Simulation summary

Calculations on the (103) surface of Cd₂OSe [I4̄2d, No. 122] with r2SCAN yield a surface energy σ of 0.6 J/m2.

With an optimally tuned hybrid (PBE-based, with a spin-orbit correction), we obtain for Ca2As2O7 [C2/c] a calculated smallest vertical gap minus fundamental gap at the optimally tuned hybrid level of 0.00 eV.

With HSE06, we obtain for cubic SrSnO₃ [Pm3̄m, No. 221] a net spin moment of 0.0 μB per atom.

With r2SCAN, we obtain for NiSn3 [Cmce] a volumetric mass density of 8.09 g/cm^3, an energy of cohesion of 3.63 eV atom⁻¹ and a DOS at EF of 0.359 per eV per atom.

With r2SCAN, we obtain for the (011̄8) surface of SrScZr₂N₄ [R3̄m, No. 166] a surface energy σ of 1.1 J/m2.

With r2SCAN, we obtain for Ga₂Ta₃W₃N₉ [P31m, No. 157] a bulk modulus K of 149 GPa.

Calculations on La₁₆Au₂₃Al₇SiI [P1, No. 1] with r2SCAN yield a calculated bandgap energy of 0.0 eV.

With HSE06, we obtain for Sr₂OsO₆ [P4₂/mnm, No. 136] a calculated smallest direct band-gap energy Eg,dir of 2.15 eV.

With the study of doping limits (r2SCAN, against HSE06's band edges), we obtain for Li₃Ga₂N₃ [P3m1, No. 156] a Fermi-level limit for hole doping, measured upward from the top of the valence band of 1.82 eV, an n-type doping limit below the CBM of 0.26 eV and a lower of the two doping limits, each measured into the gap from its band edge of 0.26 eV.

With r2SCAN, we obtain for BeAl₂C₂ [P4̄m2, No. 115] a net spin moment of 0.0 μB per atom.

With r2SCAN+rVV10, we obtain for KSiTe [Fm-3] an E_f of -0.7 eV atom⁻¹.

Calculations on Hf₂TiAu₂C₂ [R3̄m, No. 166] with r2SCAN yield a volumetric mass density of 13.06 g/cm^3, an energy of cohesion of 6.43 eV atom⁻¹ and a DOS at EF of 0.30 per eV per atom.

With r2SCAN, we obtain for Nb31Se4S4 [C2/m] a bulk modulus K of 102 GPa.

Calculations on TbNiGe [Pnma, No. 62] with r2SCAN yield a modulus of elasticity in shear of 61 GPa and a Young's modulus of 155 GPa.

With r2SCAN, we obtain for GdSn₂TaV₈O₂₈ [P1̄, No. 2] an E_f of -2.6 eV atom⁻¹.

With r2SCAN, we obtain for the (015) surface of Ta3B4 [Immm] a surface energy σ of 2.9 J/m2.

With r2SCAN, we obtain for the (11-20) surface of Zr6ZnSb2 [P-62m] a surface energy σ of 1.7 J/m2.

Calculations on the (103) surface of Ba₃AgCdS₃F₃ [Pmmn, No. 59] with r2SCAN yield a surface energy σ of 0.7 J/m2.

Calculations on ScInTe₂ [I4/mcm, No. 140] with r2SCAN+rVV10 yield an E_f of -0.8 eV atom⁻¹.

Calculations on RbKCu₂Te₂ [Cm, No. 8] with r2SCAN yield a bulk modulus K of 22 GPa.

Calculations on Sc2Ga4O9 [P-3c1] with HSE06 yield a net spin moment of 0.0 μB per atom.

Calculations on Ta2CN2H2 [R-3m] with r2SCAN+D4 yield a volumetric mass density of 10.12 g/cm^3, an E_compound − E_competing phases of 161 meV per atom and a DOS at EF of 0.18 per eV per atom.

With r2SCAN, we obtain for the (211) surface of MoRe₂Al [Fm3̄m, No. 225] a surface energy σ of 3.0 J/m2.

With r2SCAN, we obtain for Y₇TiIr₁₆O₄₈ [P31m, No. 157] a modulus of elasticity in shear of 58 GPa and a Young's modulus of 157 GPa.